First-principles data

Task: estimate the LDA result for neutral antisite Ta on the Zr sublattice (Ta_{Zr}) in ZrTaSeTe3 [P3m1] (supercell of 24 atoms).
Answer: DOS within ~0.4 eV of E_F 0.512 states/eV per atom

Q: What does HSE06 give for Ti7Ni3 [P63mc] (remark: doubtful: it includes the strain energy of another functional's geometry)?
A: The ΔH_f is -0.16 eV/atom.

Task: estimate the LDA result for a (100)-oriented surface of SrMg2Sn2 [P4/nmm] (9.5 Å thick film).
Answer: vacuum work function 3.68 eV

Q: What does PET-OMat-S (machine-learned potential) give for a (110)-oriented surface of Fe3Al5 [P4/mmm] (8.3 Å thick film)?
A: The specific surface energy is 1.81 J/m2.

Task: estimate the vdW-DF result for the (110) surface of Rh5Pd [P4/mmm] (5.7 Å film) (remark: doubtful).
Answer: DOS within ~0.2 eV of E_F 1.704 states/eV per atom

Task: estimate the PET-OMAD-S (machine-learned potential) result for Ta8W [I4/mmm].
Answer: Voigt–Reuss–Hill shear modulus 30.16 GPa, polycrystalline Young's modulus (Hill) 85.78 GPa, C11 216.2 GPa, C12 166.8 GPa, C13 165.5 GPa and C33 223.4 GPa

Q: What does GGA-PBEsol give for ordered LaTa0.5Nb0.5O4 [Cm] (remark: doubtful)?
A: The harmonic mean of the directional hole effective masses is 2.358 m₀.

Task: estimate the MACE-MPA-0 (machine-learned potential) result for a (100)-oriented surface of YPd2Ge2 [I4/mmm] (8.4 Å thick film).
Answer: specific surface energy 1.15 J/m2